DFT results

DFT (PBEsol) run on AlRuGa (Pmmm) finished: bulk modulus K = 144 GPa
DFT (PBEsol) run on AgAuCd2Ga2Te6 (P1) (remark: doubtful: it relaxed to a cell whose proportions differ from the given one's by over 8%) finished: vt (polycrystal) = 1.605 km s⁻¹, Debye temperature derived from elastic moduli = 170.6 K
r²SCAN+rVV10 run on Mo2SSeTe2 (Pm), in the Ti2SSeTe2 lattice (remark: without LO-TO splitting) finished: highest Γ-point phonon frequency = 378 1/cm
HISS run on MoPAs (Cmc21) finished: volume = 15.3 Å3/atom
PET-OMat-S (machine-learned potential) run on Ag2SnTe3 (Cmc21) finished: VRH shear modulus G = 10.72 GPa, polycrystalline Young's modulus (Hill) = 29.25 GPa, polycrystalline Poisson's ratio ν (Hill average) = 0.365, polycrystalline longitudinal sound velocity = 2.961 km s⁻¹, vt (polycrystal) = 1.365 km s⁻¹, Debye temperature derived from elastic moduli = 140.6 K
optPBE-vdW run on Sc4SnSiO4 (Cmmm) finished: volume = 16.7 Å3/atom
MS2 run on half-Heusler CoNbSb finished: volume = 17.1 Å3/atom
hybrid DFT (HSE06) run on SrPdSb (P-6m2) (remark: doubtful: it includes the strain energy of another functional's geometry) finished: E_f = -1.04 eV per atom
DFT-LDA run on Ca3Y2ScPt6 (C2) (remark: doubtful: it includes the strain energy of another functional's geometry) finished: E_f = -1.00 eV per atom
DFT (PBEsol) run on ScZr2HgN (P4/mmm) (remark: without LO-TO splitting) finished: highest Γ-point phonon frequency = 557 1/cm
DFT (PBEsol) run on Au2AgGa (P4/mmm) finished: volume = 16.9 Å3/atom
PET-OMAD-S (machine-learned potential) run on Y2IrSi (Amm2) finished: volume = 21.4 Å3/atom
rVV10 run on InI (Cmme) finished: density of states within about 0.2 eV of the Fermi energy = 0.730 states/eV per atom, mean magnitude of the group velocity on the Fermi surface = 3.463 10⁵ m/s
evGW0@PBEsol run on CsHf2N3 (P-3m1) finished: computed Eg (direct) = 2.748 eV
DFT-LDA run on NaLiGa2S4 (I-4) (remark: doubtful: it includes the strain energy of another functional's geometry) finished: E_f = -1.06 eV per atom
optB88-vdW run on BeHg3Te3S (R3m) finished: volume = 30.1 Å3/atom